First-principles data

r2SCAN+U predicts that La2MnSnO6 [R-3] has a mean spins with what they induce (Mn) of 5 μB.